First-principles data

Task: estimate the r²SCANh result for vanadyl arsenate (VAsO5) (P-1).
Answer: calculated E_gap 2.47 eV

Task: estimate the HSE06@PBE result for α-cristobalite silica (P41212) (at p = 4 GPa).
Answer: calculated E_gap 7.75 eV
When SiO2 (amorphous, fused silica) at ambient pressure is measured, the band gap is 9.0 eV (298 K).